First-principles data

clean W(110) surface, surface W atom (bonded to 10 W, and to 2 C and Co of the adsorbate; 0.1 Å below the adsorbate-free surface's top heavy atom) beside intact adsorbed CoCp(CO)2, coverage 0.88 per nm² by r2SCAN on r2SCAN+rVV10 geometries (remark: at best metastable, as a reacted form is lower) -> ground-state Bader charge of W 0.40 e, final-state Bader charge of W, including the core-hole charge -0.18 e